First-principles data

| crystal | symmetry | case | lab value | functional | remark | result |
|---|---|---|---|---|---|---|
| CdZnNb$_{2}$Se$_{7}$ | C2, no. 5 | - | - | LDA | - | hole mass (harmonic mean over directions) 0.348 m_e |
| HfWMo2N4 | C2/m, #12 | - | - | PBE | - | density of states within about 0.2 eV of the Fermi level 0.366 states/eV per atom |
| GaAlNSb | Pmm2 | - | - | r2SCAN | - | bulk modulus 61 GPa |
| L12 Pt$_{3}$Ag | Pm$\bar{3}$m, no. 221 | - | a = 3.88 Å (γ, L1_2 (AuCu3 type), composition approximate) | PBEsol | - | density 18.80 g/cm³; mean distance to the nearest neighbour 2.787 Å; lattice constant a 3.941 Å; mean distance from the Ag site to its 12 nearest neighbours 2.787 Å |
| zincblende SnGe | - | - | - | PBEsol+D3(BJ) | - | density of states at the Fermi level 0.015 states/eV per atom |
| Sc3InAl2N6 | Cm | +0.75% biaxial strain in the (001) plane | - | PBEsol | - | energy relative to the unstrained cell 1.830 meV/atom; mean in-plane stress, positive in tension 3.700 GPa |
| Sn2GeSi7 | R3m | +3% biaxial strain in the (0001) plane, other dimensions held | - | r2SCAN | - | mean distance to the nearest neighbour 2.433 Å; shortest distance from Ge to its first shell of neighbours 2.506 Å; longest distance from Ge to its first shell of neighbours 2.677 Å |
| 1T-HfSe2 | P-3m1 | - | - | rev-vdW-DF2 | - | lowest optical phonon at the zone centre (negative if imaginary) 94.50 cm⁻¹ |
| WTaS$_{4}$ | P2/m, no. 10 | - | - | r2SCAN+rVV10 | - | density of states within about 0.4 eV of the Fermi level 0.422 states/eV per atom |
| Cd$_{7}$S$_{5}$Se$_{2}$ | I$\bar{4}$m2, no. 119 | sheared by +3.38% between the [001] and [110] axes | - | PBEsol | - | calculated smallest direct gap 0.731 eV |
| germanium monoxide | Cmc2$_{1}$, no. 36 | - | - | rev-vdW-DF2 | - | calculated smallest direct gap 2.268 eV |
| InGa2P2As | P3m1 | - | - | MACE-MPA-0 (machine-learned potential) | - | shear modulus (Hill average) 33.97 GPa; Young's modulus (Hill average) 87.32 GPa; elastic constant C11 119.5 GPa; elastic constant C12 44.94 GPa; elastic constant C13 37.88 GPa; elastic constant C33 129.7 GPa |
| SnGeSiS$_{6}$ | Cc, no. 9 | - | - | r2SCAN | - | density 3.091 g/cm³; mean distance to the nearest neighbour 2.195 Å; lattice constant a 12.89 Å; lattice constant b 12.91 Å; lattice constant c 5.927 Å; β of the conventional cell 116.2 ° |
| Cu$_{2}$CdZnO$_{4}$ | Cm, no. 8 | - | - | PBE | - | density 5.867 g/cm³; mean distance to the nearest neighbour 1.995 Å; lattice constant a 12.18 Å; lattice constant b 3.335 Å; lattice constant c 5.713 Å; β of the conventional cell 115.9 ° |
| BaSrHf2O6 | P4/mmm | biaxial ε∥ = +1.6%, (001) plane | - | r2SCAN | - | calculated smallest direct gap 4.394 eV |
| magnesium chloride | Pnnm, no. 58 | - | - | PBEsol | doubtful | Poisson's ratio (Hill average) 0.250 |